surface reaction Mo(CH₂CHCH₂)(ads) + O(ads) → Mo(CH₂CCH₂)(ads) + OH(ads) on Mo(111)
functional: rev-vdW-DF2
remark: this method puts whole depositions too far uphill
energy of reaction with all species adsorbed separately: 0.58 eV

Al-terminated fluorite PtAl2(111) with a flat, clean surface, cut with its top layer 0.85 Å above the next (Pt) layer, primitive surface cell
functional: PBEsol+SOC + Boltzmann transport
remark: the same calculation in r2SCAN missed its lab check on pure metals
diffuse scattering fraction 1 - p (0 for specular scattering): 0.719
(ρ − ρ_bulk)·d per surface of a thick film: 12.31 μΩ cm nm
surface diffuseness 1 − p of the unrelaxed structure (0 = fully specular): 0.719
dρ/d(1/t) per surface in the thick-film limit for specularity parameter p = 0: 17.12 μΩ cm nm

standard-density a-SiO₂ network prepared by the bond-switch technique, one H2 molecule, solute at rest in its lowest-energy site in one amorphous cell, centred 2.83 Å from the nearest atom of the solute-free host, minimum solute–host separation r(H–O) = 2.53 Å
functional: r²SCAN+rVV10
remark: the glass is a bond-switching model
molecular Bader charge: 0.01 e
bond length r of the molecule: 0.746 angstrom
maximum atomic displacement of the glass: 0.05 angstrom
glass-network distortion energy ΔE_dist: 0.00 eV

amorphous InGaZnO₄ cooled from the melt at 3 K/ps, O atom (bonded to 1 Ga and 2 Zn at 1.85 to 1.93 Å), pristine, quenched model 2
functional: LAK on r²SCAN geometries
remark: such values missed their lab check; a learned potential made the glass
C_Q(¹⁷O): 3.66 MHz

bond scission in AlCl₃* forming AlCl₂* + Cl* on Al-terminated θ-CuAl₂(001) after preadsorption of 21.9 Cu atoms nm⁻², lateral cell area: 1.46 nm²
functional: rev-vdW-DF2
remark: this method missed its lab check on clean surfaces' barriers; the layer has a lower arrangement that the search missed; the barrier may be too high, as the path starts above the reactants' lowest state; the saddle has no imaginary mode on a rigid slab; the surface itself rearranges; counts from the reactant's rearranged layer; the top may be too high, as its layer is in a higher form than the reactant's; the layer is metastable; the saddle is mainly another motion than the bond's breaking
transition-state energy referenced to the vapor-phase reactant: -1.78 eV
ΔΔE_TS (covered − clean, each vs. gas phase): -0.23 eV

gaseous SeMe(iPr), name: isopropyl(methyl)selenium
functional: ωB97X-D3(BJ)
ZPE: 3.603 eV

Ru(acac)3 adsorbed on Al-terminated RuAl(100), acac: acetylacetonate
functional: optB88-vdW//rev-vdW-DF2
remark: the same calculation in rev-vdW-DF2 missed its lab check on binding energies
adsorption free energy in the harmonic approximation at 200 °C and 10 Pa: -2.13 eV
adsorption free energy in the harmonic approximation at 300 °C and 10 Pa: -1.77 eV
adsorption free energy in the harmonic approximation at 400 °C and 10 Pa: -1.40 eV

cubic BP, C_B, +1 charge state, 1 × 10²⁰ defects per cm³, at 300 K within the relaxation time approximation, excluding scattering by free carriers
functional: PBEsol (partly with r²SCAN force constants) + T-matrix and Boltzmann transport
remark: the same calculation in r2SCAN missed its lab check on dopants that give free carriers
frequency below which phonons carry 50% of the heat: 5.2 THz
cutoff phonon mean free path for 50% accumulation of κ_lat: 680 nm

gas-phase reaction Cr(iPr-amd)3 + H2O → Cr(OH)(iPr-amd)2 + HiPr-amd, iPr-amd: N,N'-diisopropylacetamidinato
functional: ωB97M(2)//PBE0-D3(BJ)
remark: not checked against measurements; the saddle lies below the separated products; the barrier from the reactants' complex may be much higher
apparent enthalpy barrier of the single step at 298 K, relative to infinitely separated reactants: 65.2 kJ mol⁻¹

polar dissociation of an isolated Bi(SiH₃)₃ molecule to Bi(SiH₃)₂⁺ and SiH₃⁻ by electron impact
functional: r²SCAN-D4//ωB97X-D3(BJ)
remark: not checked against measurements
minimum energy thermochemically required for the reaction at 0 K: 8.46 eV

first transition state in the aqueous cleavage of the Sb-O bond of Sb(OH)2-OSb(OH)2 (a cluster model of the native oxide of a III-V compound of Sb) by H2O2 (keeping its O-O bond), 3 further explicit waters, etchant at 1 mol/L, associative path; at this point: Sb-O forms and 2 H transfers
functional: ωB97M-V/SMD//B3LYP-D4
Sb–O(leaving group) Wiberg bond index: 0.57
q_IAO(central Sb): 1.59 e
partial charge on the leaving oxygen from intrinsic atomic orbital analysis: -0.90 e
Sb-O WBO (bond being formed): 0.29

the aqueous cleavage of the Si-C bond of Si(OH)3-CH2SiH3 (a cluster model of SiC or SiCO) by OH⁻, no further explicit waters, etchant at 1 mol/L, associative path
functional: LC-ωPBE-D3(BJ)/SMD//B3LYP-D4
remark: this method missed its lab check; with so few waters the separated reactants lie too high, so the etchant seems too reactive
overall free-energy barrier ΔG‡ (25 °C, largest climb from the reactants or any earlier minimum): 95.2 kJ mol⁻¹
log10 of the Eyring rate constant per bond (s⁻¹) at 25 °C and 1 M etchant: -3.9

TiCl4 adsorbed on Ge(100)-(2×1), with one H on each dimer atom, coverage 0.78 per nm², intact
functional: r²SCAN+rVV10
remark: not checked against measurements
Ead (negative values indicate attraction to the surface): -0.43 eV

amorphous Si3N4 with 4.3 NH2 and 4.3 NH per nm², reaction [C4H7O2]* + Ru(EtCp)2 → EtCp* + [C4H7O2]Ru(EtCp) (Ru(EtCp)2 = bis(ethylcyclopentadienyl)ruthenium) at a full inhibitor layer of butanoic acid (bound by nPrCOOH + NH2* → C4H7O2* + NH3; 4.3 per nm²), less one molecule per cell,, 1.16 nm² cell, gas at 10 Pa
functional: transition-state theory on rev-vdW-DF2//r²SCAN+rVV10
remark: not checked against measurements; from a constrained structure, not a true saddle; its edge-sharing tetrahedra may be unusually reactive; one patch of a glass that a learned potential made; the slab has a lower form; with estimated vibrations
log10 k_fwd (k_fwd in s⁻¹, adsorbed reactant) at 250 °C: -37.2

wurtzite GaN in P6₃mc, no. 186, diffusion of Ga-site Hf via Ga vacancies, path: the lowest for long-range travel within one plane, charge -2
functional: PBEsol
remark: a rival form or path lies close; not checked against measurements
migration volume (positive if pressure raises the barrier): 0.6 Å3
dE_m/dε for in-plane biaxial strain, (001) plane (ε > 0 in tension): 92 meV/%
lowest (signed) strain coefficient of the migration energy among orientations, under uniaxial tension along [100]: -25 meV/%
highest change in migration barrier per unit tensile strain over all orientations, uniaxial stress along [100]: 143 meV/%

bare W(110), reaction Hf(MeCp)2Me(OMe) → Hf(MeCp)2(OMe)* + Me* (Hf(MeCp)2Me(OMe) = methoxo(methyl)bis(methylcyclopentadienyl)hafnium) at a full inhibitor layer of trimethoxy(propyl)silane (bound by Si(nPr)(OMe)3 → SiC5H13O2* + CH2O* + ½ H2; 2.0 per nm²), less one molecule per cell,, 1.48 nm² cell
functional: r²SCAN+rVV10
remark: not checked against measurements; other bonds change too; the reference layer relaxed to a lower form
reaction energy before product desorption, relative to the separated reactants: -1.65 eV